DFT results

Q: What does PBEsol give for Al$_{3}$BP$_{4}$ in R3m, rhombohedral?
A: The volume per atom is 18.2 Å³ per atom.

Task: estimate the BEEF-vdW result for the Ca-Mg-Cu compound Ca$_{3}$MgCu$_{2}$ in P4/mmm, tetragonal (-0.5% biaxial strain in the (100) plane).
Answer: volume per atom 26.0 Å³ per atom